Calculated properties

r²SCAN run on PdAu7 (Fm-3m) finished: formation energy = -0.05 eV per atom
r²SCAN run on Rb4K3AgF8 (R-3m) finished: formation energy = -2.66 eV per atom
r2SCAN+rVV10 run on CdZnTeSe (R3m) finished: formation energy = -0.57 eV per atom
r²SCAN run on Ce4Y11S22 (C2/m) finished: formation energy = -2.43 eV per atom